| crystal | system | method | remark | result |
|---|---|---|---|---|
| In-Ga-O in the amorphous phase (In:Ga at. ratio 1:5) | O atom (bonded to 3 Ga; 3.54 Å from the defect) at an O vacancy (charge +2; the missing O was bonded to 4 Ga; nearest metals Ga at 2.2 Å, Ga at 2.3 Å, Ga at 3.1 Å, Ga at 3.1 Å and Ga at 3.1 Å) | DFT-r2SCAN | such values missed their lab check; a learned potential made the glass; includes a lasting rearrangement of the glass | ¹⁷O quadrupolar coupling constant C_Q 3.22 MHz; asymmetry parameter of the nuclear quadrupole interaction 0.76 |
| amorphous In-Ga-Zn-O (In:Ga:Zn = 1:3:6) | O atom (bonded to 1 In, 1 Ga and 2 Zn; 3.47 Å from the defect) (the lower in coupling of 2 such) at an O vacancy with one H 3.6 Å away (charge -1; as H on metal; the missing O was bonded to 4 Zn; the metals nearest to the vacant site are Zn at 1.6 Å, In at 1.6 Å, Zn at 1.9 Å, Zn at 3.3 Å and Zn at 3.5 Å) | HSE06 on r2SCAN geometries | such values missed their lab check; a learned potential made the glass; metals trap two of the electrons, and in HSE06 such forms are almost never as stable as charge +1; the sign means little, as η is near 1 | ¹⁷O quadrupolar coupling constant C_Q -3.07 MHz |
| amorphous Ga-Zn oxide (Ga:Zn = 1:5) | O atom (bonded to 1 Ga and 3 Zn; 3.43 Å from the defect) at interstitial H (charge -1; as a hydroxyl; nearest metals Zn at 2.4 Å, Ga at 2.4 Å, Zn at 2.5 Å, Zn at 2.7 Å and Zn at 2.7 Å) | DFT-r2SCAN | such values missed their lab check; a learned potential made the glass; metals trap two of the electrons, and in HSE06 such forms are almost never as stable as charge +1; includes a lasting rearrangement of the glass | ¹⁷O quadrupolar coupling constant C_Q 2.80 MHz; asymmetry parameter of the nuclear quadrupole interaction 0.67 |
| amorphous In-Ga-Zn oxide (In:Ga:Zn = 3:2:1) | O atom (bonded to 2 In and 2 Zn; to 2 In, 1 Ga and 2 Zn without the defect; 3.25 Å from the defect) at interstitial H (charge +1; as a hydroxyl; nearest metals In at 2.5 Å, Zn at 2.5 Å, Zn at 2.8 Å, In at 2.9 Å and In at 3.0 Å) | HSE06 on r2SCAN geometries | such values missed their lab check; a learned potential made the glass | ¹⁷O quadrupolar coupling constant C_Q -1.12 MHz |
| amorphous In-Ga-Zn-O (In:Ga:Zn = 1:2:1) | O atom (bonded to 2 Ga and 1 Zn at 1.83 to 1.95 Å), defect-free, quenched sample 8 | r2SCAN with semicore states | such values missed their lab check; a learned potential made the glass | ¹⁷O quadrupolar coupling constant C_Q 4.84 MHz |
| In-Zn-O in the amorphous phase (In:Zn at. ratio 1:5) | O atom (bonded to 4 Zn; 3.98 Å from the defect) at interstitial H (charge -1; as a hydroxyl; nearest metals Zn at 2.5 Å, Zn at 2.5 Å, Zn at 2.6 Å, Zn at 2.7 Å and In at 2.9 Å) | DFT-r2SCAN | such values missed their lab check; a learned potential made the glass; it may ionize in a larger cell; metals trap two of the electrons, and in HSE06 such forms are almost never as stable as charge +1; includes a lasting rearrangement of the glass | ¹⁷O quadrupolar coupling constant C_Q -1.71 MHz; asymmetry parameter of the nuclear quadrupole interaction 0.62 |
| amorphous In-Ga-Zn-O (In:Ga:Zn = 1:4:1) | O atom (bonded to 2 Ga and 2 Zn at 1.86 to 2.22 Å), defect-free, quenched sample 5 | LAK on r2SCAN geometries | such values missed their lab check; a learned potential made the glass | ¹⁷O quadrupolar coupling constant C_Q 3.60 MHz |
| amorphous In-Ga-Zn oxide (In:Ga:Zn = 1:1:2) | O atom (bonded to 2 In and 2 Zn; 3.11 Å from the defect) at interstitial H (charge -1; as a hydroxyl; nearest metals Zn at 2.4 Å, Zn at 2.4 Å, Zn at 2.5 Å, Zn at 2.8 Å and In at 2.9 Å) | HSE06 on r2SCAN geometries | such values missed their lab check; a learned potential made the glass; it may ionize in a larger cell; metals trap two of the electrons, and in HSE06 such forms are almost never as stable as charge +1; includes a lasting rearrangement of the glass | ¹⁷O quadrupolar coupling constant C_Q 2.12 MHz |
| amorphous Ga-Zn oxide (Ga:Zn = 2:1) | O atom (bonded to 2 Ga and 1 Zn; 2.79 Å from the defect) at an O vacancy holding one H (charge +1; as H on metal; the missing O was bonded to 2 Ga and 1 Zn; nearest metals Ga at 1.7 Å, Zn at 1.8 Å, Ga at 3.0 Å, Zn at 3.3 Å and Ga at 3.5 Å) | DFT-r2SCAN | such values missed their lab check; a learned potential made the glass | ¹⁷O quadrupolar coupling constant C_Q 5.34 MHz; asymmetry parameter of the nuclear quadrupole interaction 0.20 |
| In-Zn-O in the amorphous phase (In:Zn at. ratio 2:1) | O atom (bonded to 3 In; 2.69 Å from the defect) at an O vacancy (charge +2; the missing O was bonded to 2 In and 2 Zn; nearest metals Zn at 2.1 Å, In at 2.4 Å, Zn at 2.5 Å, In at 2.7 Å and In at 3.2 Å) | HSE06 on r2SCAN geometries | such values missed their lab check; a learned potential made the glass | ¹⁷O quadrupolar coupling constant C_Q 5.46 MHz |
| Ga-Zn-O in the amorphous phase (Ga:Zn at. ratio 1:2) | O atom (bonded to 1 Ga and 2 Zn; 3.86 Å from the defect) at interstitial H (charge -1; as a hydroxyl; nearest metals Zn at 2.4 Å, Zn at 2.4 Å, Ga at 2.5 Å, Zn at 2.9 Å and Zn at 3.1 Å) | DFT-r2SCAN | such values missed their lab check; a learned potential made the glass; metals trap two of the electrons, and in HSE06 such forms are almost never as stable as charge +1; includes a lasting rearrangement of the glass | ¹⁷O quadrupolar coupling constant C_Q 4.69 MHz; asymmetry parameter of the nuclear quadrupole interaction 0.56 |
| amorphous In-Ga oxide (In:Ga = 3:1) | O atom (bonded to 4 In; to 3 In without the defect; 3.23 Å from the defect) at an O vacancy holding one H (charge +1; as H on metal; the missing O was bonded to 4 In; nearest metals In at 2.2 Å, In at 2.3 Å, In at 2.3 Å, In at 2.4 Å and In at 3.6 Å) | LAK on r2SCAN geometries | such values missed their lab check; a learned potential made the glass | ¹⁷O quadrupolar coupling constant C_Q 1.02 MHz |
| In-Zn-O in the amorphous phase (In:Zn at. ratio 1:3) | O atom (bonded to 1 In and 2 Zn at 1.92 to 2.05 Å), defect-free, quenched sample 7 | r2SCAN with semicore states | such values missed their lab check; a learned potential made the glass | ¹⁷O quadrupolar coupling constant C_Q 3.57 MHz |
| Ga-Zn-O in the amorphous phase (Ga:Zn at. ratio 5:1) | O atom (bonded to 1 Ga and 2 Zn; 2.66 Å from the defect) at interstitial H (charge -1; as H on metal; nearest metals Ga at 1.6 Å, Zn at 2.2 Å, Zn at 2.8 Å, Ga at 2.9 Å and Ga at 3.0 Å) | LAK on r2SCAN geometries | such values missed their lab check; a learned potential made the glass; usually not the lowest form at this charge | ¹⁷O quadrupolar coupling constant C_Q 5.20 MHz |
| amorphous In-Ga-Zn-O (In:Ga:Zn = 1:3:2) | O atom (bonded to 1 In, 2 Ga and 1 Zn; 3.21 Å from the defect) at interstitial H (charge -1; as a hydroxyl; nearest metals Ga at 2.4 Å, Zn at 2.4 Å, In at 2.7 Å, Ga at 3.0 Å and Ga at 3.0 Å) | HSE06 on r2SCAN geometries | such values missed their lab check; a learned potential made the glass; metals trap two of the electrons, and in HSE06 such forms are almost never as stable as charge +1 | ¹⁷O quadrupolar coupling constant C_Q 2.81 MHz |
| amorphous In-Ga-Zn-O (In:Ga:Zn = 3:1:1) | O atom (bonded to 3 In and 1 Ga; 2.77 Å from the defect) at an O vacancy holding one H (charge +1; as H on metal; the missing O was bonded to 4 In; nearest metals In at 2.1 Å, In at 2.2 Å, In at 2.6 Å, In at 2.6 Å and In at 3.7 Å) | LAK on r2SCAN geometries | such values missed their lab check; a learned potential made the glass | ¹⁷O quadrupolar coupling constant C_Q -1.30 MHz |
| In-Zn-O in the amorphous phase (In:Zn at. ratio 1:2) | O atom (bonded to 2 In and 2 Zn; 2.48 Å from the defect) at an O vacancy holding one H (charge -1; as H on metal; the missing O was bonded to 1 In and 3 Zn; nearest metals Zn at 1.9 Å, Zn at 2.1 Å, In at 2.3 Å, Zn at 2.4 Å and Zn at 2.8 Å) | HSE06 on r2SCAN geometries | such values missed their lab check; a learned potential made the glass; it may ionize in a larger cell; metals trap two of the electrons, and in HSE06 such forms are almost never as stable as charge +1; the sign means little, as η is near 1 | ¹⁷O quadrupolar coupling constant C_Q 2.00 MHz |
| amorphous In-Ga-Zn-O (In:Ga:Zn = 4:1:1) | O atom (bonded to 1 In, 1 Ga and 2 Zn; 3.27 Å from the defect) at an O vacancy (charge 0; the missing O was bonded to 3 In; nearest metals In at 1.7 Å, In at 2.1 Å, In at 2.5 Å, In at 3.1 Å and In at 3.1 Å) | LAK on r2SCAN geometries | such values missed their lab check; a learned potential made the glass; it may ionize in a larger cell | ¹⁷O quadrupolar coupling constant C_Q 2.01 MHz |
| amorphous In-Ga-Zn oxide (In:Ga:Zn = 2:3:1) | O atom (bonded to 1 In, 1 Ga and 1 Zn; 3.73 Å from the defect) at an O vacancy holding one H (charge -1; as H on metal; the missing O was bonded to 2 In, 1 Ga and 1 Zn; nearest metals In at 1.7 Å, Zn at 2.2 Å, Ga at 2.3 Å, In at 3.1 Å and Ga at 3.4 Å) | DFT-r2SCAN | such values missed their lab check; a learned potential made the glass; it may ionize in a larger cell; metals trap two of the electrons, and in HSE06 such forms are almost never as stable as charge +1 | ¹⁷O quadrupolar coupling constant C_Q 3.19 MHz; asymmetry parameter of the nuclear quadrupole interaction 0.70 |
| Ga-Zn-O in the amorphous phase (Ga:Zn at. ratio 1:1) | O atom (bonded to 3 Ga and 1 Zn; 3.30 Å from the defect) at interstitial H (charge -1; as a hydroxyl; nearest metals Ga at 2.4 Å, Zn at 2.5 Å, Zn at 2.5 Å, Ga at 2.8 Å and Ga at 3.0 Å) | LAK on r2SCAN geometries | such values missed their lab check; a learned potential made the glass; metals trap two of the electrons; the sign means little, as η is near 1 | ¹⁷O quadrupolar coupling constant C_Q -2.23 MHz |
| In-Ga-O in the amorphous phase (In:Ga at. ratio 1:2) | O atom (bonded to 1 In and 2 Ga; 3.15 Å from the defect) at interstitial H (charge -1; as a hydroxyl; nearest metals Ga at 2.4 Å, In at 2.7 Å, Ga at 2.8 Å, Ga at 3.1 Å and Ga at 3.2 Å) | DFT-r2SCAN | such values missed their lab check; a learned potential made the glass; metals trap two of the electrons, and in HSE06 such forms are almost never as stable as charge +1; includes a lasting rearrangement of the glass | ¹⁷O quadrupolar coupling constant C_Q 4.76 MHz; asymmetry parameter of the nuclear quadrupole interaction 0.69 |
| amorphous In-Ga-Zn-O (In:Ga:Zn = 10:1:1) | O atom (bonded to 2 In and 1 Ga at 1.86 to 2.12 Å), defect-free, quenched sample 7 | r2SCAN with semicore states | such values missed their lab check; a learned potential made the glass | ¹⁷O quadrupolar coupling constant C_Q 6.04 MHz |
| In-Ga-O in the amorphous phase (In:Ga at. ratio 2:1) | O atom (bonded to 2 In and 1 Ga; 2.94 Å from the defect) at an O vacancy holding one H (charge -1; as H on metal; the missing O was bonded to 2 In and 2 Ga; nearest metals In at 1.9 Å, Ga at 2.1 Å, In at 2.2 Å, Ga at 2.3 Å and Ga at 3.4 Å) | DFT-r2SCAN | such values missed their lab check; a learned potential made the glass; it may ionize in a larger cell; metals trap two of the electrons, and in HSE06 such forms are almost never as stable as charge +1; includes a lasting rearrangement of the glass | ¹⁷O quadrupolar coupling constant C_Q 5.42 MHz; asymmetry parameter of the nuclear quadrupole interaction 0.35 |
| amorphous In-Ga oxide (In:Ga = 1:1) | O atom (bonded to 4 In; to 3 In without the defect; 3.20 Å from the defect) at an O vacancy (charge +2; the missing O was bonded to 2 In and 1 Ga; nearest metals In at 1.9 Å, In at 2.3 Å, Ga at 2.6 Å, Ga at 3.1 Å and In at 3.2 Å) | DFT-r2SCAN | such values missed their lab check; a learned potential made the glass | ¹⁷O quadrupolar coupling constant C_Q 3.03 MHz; asymmetry parameter of the nuclear quadrupole interaction 0.53 |
| InGaZnO4 in the amorphous state | O atom (bonded to 1 In, 1 Ga and 1 Zn; 2.83 Å from the defect) at an O vacancy with one H 2.3 Å away (charge -1; as H on metal; the missing O was bonded to 3 In and 1 Ga; the metals nearest to the vacant site are In at 1.9 Å, In at 1.9 Å, Ga at 2.1 Å, In at 2.6 Å and Ga at 3.6 Å) | LAK on r2SCAN geometries | such values missed their lab check; a learned potential made the glass; it may ionize in a larger cell; metals trap two of the electrons, and in HSE06 such forms are almost never as stable as charge +1; the sign means little, as η is near 1 | ¹⁷O quadrupolar coupling constant C_Q -5.35 MHz |
| Ga2O3 in the amorphous state | O atom (bonded to 3 Ga at 1.82 to 2.02 Å), defect-free, quenched sample 8 | r2SCAN with semicore states | such values missed their lab check; a learned potential made the glass; the sign means little, as η is near 1 | ¹⁷O quadrupolar coupling constant C_Q -4.83 MHz |
| In-Zn-O in the amorphous phase (In:Zn at. ratio 5:1) | O atom (bonded to 2 In and 1 Zn; 3.52 Å from the defect) at an O vacancy (charge +2; the missing O was bonded to 3 In and 1 Zn; nearest metals Zn at 1.3 Å, In at 2.3 Å, In at 2.4 Å, In at 2.9 Å and Zn at 3.2 Å) | HSE06 on r2SCAN geometries | such values missed their lab check; a learned potential made the glass; includes a lasting rearrangement of the glass | ¹⁷O quadrupolar coupling constant C_Q -4.69 MHz |